{"formula": "Al1 H6 K2 Li1", "sg": "R-3m", "xc": "r²SCAN", "splitting of the top two valence bands [eV]": 0.89}
{"formula": "Fr1 O18 P6 V1 Zn1", "sg": "P1", "xc": "r2SCAN+U", "μ0M [T]": 0.058}
{"formula": "Ge1 Nb1 O6 Sc1", "sg": "P4_2nm", "xc": "r²SCAN", "splitting of the top two valence bands [eV]": 0.28}
{"formula": "Ag1 Cu1 Mg1 Zr1", "sg": "F-43m", "xc": "r²SCAN", "reflectivity (450 nm) [%]": 44, "reflectivity (550 nm) [%]": 51, "reflectivity (633 nm) [%]": 46, "reflectivity (650 nm) [%]": 46}